Simulation summary

La2Hg3 (Cmcm); r2SCAN meta-GGA; V/N 28.2 Å³/atom
Sc12Ni6Si (Im-3); r2SCAN meta-GGA; maximum local moment m_max 0.02 μ_B; saturation magnetization 0.02 T; abs((N_↑ − N_↓)/(N_↑ + N_↓)) at EF 21 %
B2 O5 Pb2 (#14); r2SCAN+rVV10; ΔEf -2.06 eV/atom
Al1 H4 Th2 (#140); r2SCAN, for the best-conducting or the mean polarisation (remark: above a zero of ε1 at 1.18 eV that is too damped to count); first plasmon energy Ep (best-conducting or mean polarisation) 15.68 eV
Ca2 N8 Si5 (#9); r2SCAN meta-GGA; a-axis lattice thermal conductivity at room temperature (r2SCAN, phonon BTE) 7.00 W/(m K); r2SCAN lattice thermal conductivity κL in the b direction at room temperature from the phonon Boltzmann equation 4.45 W/(m K); c-axis lattice thermal conductivity at room temperature from the Boltzmann transport equation with r2SCAN 7.51 W/(m K); phonon mean free path at 50% cumulative lattice thermal conductivity at room temperature (BTE, r2SCAN) 69.1 nm; isotropic average of the lattice thermal conductivity tensor at room temperature without isotopic disorder (phonon Boltzmann equation, r2SCAN meta-GGA) 6.30 W/(m K); four-phonon contribution to the total scattering rate of heat-carrying phonons at room temperature (BTE, r2SCAN) 8.2 %
K2 S5 Sn2 (#15); Meep, on r2SCAN+rVV10 with the gap of HSE06; polarization contrast ratio of the wire grid at a wavelength of 193 nm 33.2 dB; wire grid polariser transmission at 193 nm 24 %
Ag2 Cd1 In1 (#25); r2SCAN meta-GGA; magnetic moment per atom 0.00 μB per atom
As1 La1 P1 (#14); HSE06 hybrid DFT; calculated Eg (direct) 1.25 eV
Ag1 Cu4 Nd1 (#216); r2SCAN meta-GGA; volumetric mass density 9.07 g/cc; formation energy with respect to competing phases -13 meV atom⁻¹; total DOS at the Fermi energy 0.43 per eV per atom
Fe2V4O13 (P21/c); r2SCAN+U; modulus of rigidity (G) 29 GPa; Young's modulus 70 GPa
Li1 Mo2 O4 (#74); r2SCAN+U; lowest optical phonon frequency 99 1/cm
Co4 Ge2 Si2 Zr3 (#71); r2SCAN, with independent particles; extinction coefficient k of the film at 193 nm 2.28; Re(ñ) of the film at 193 nm 2.09; absorber thickness for OD = 3 at λ = 193 nm 46 nm